GFN1-xTB (tight binding) predicts that Al8P3As5 in R3m (remark: without LO-TO splitting) has a highest-frequency Γ mode without LO–TO splitting of 433 cm^-1. EAM (force field) gives FeCoPtNi in Pmmm (remark: without LO-TO splitting) a highest-frequency Γ mode without LO–TO splitting of 278 cm^-1. GGA-PBE gives ScBN2 in R3m (on the lattice of InBN2) (remark: without LO-TO splitting) a highest-frequency Γ mode without LO–TO splitting of 941 cm^-1. GGA-PBE gives SnAl2HfO6 in P4/mmm (remark: without LO-TO splitting) a highest-frequency Γ mode without LO–TO splitting of 822 cm^-1. GGA-PBEsol predicts that HfTiN2 in P4/mmm (remark: without LO-TO splitting) has a highest-frequency Γ mode without LO–TO splitting of 579 cm^-1. PBE+D3(BJ) predicts that Al2PSb in R3m (at 8 GPa) (remark: without LO-TO splitting) has a highest-frequency Γ mode without LO–TO splitting of 472 cm^-1. PET-OMAD-S (machine-learned potential) predicts that Ti3Sn3N8 in P-6 (remark: without LO-TO splitting) has a highest-frequency Γ mode without LO–TO splitting of 820 cm^-1. SevenNet-l3i5 (machine-learned potential) gives Mg2Bi in P-6m2 (remark: doubtful: it relaxed to a cell whose proportions differ from the given one's by over 8%; without LO-TO splitting) a highest-frequency Γ mode without LO–TO splitting of 165 cm^-1.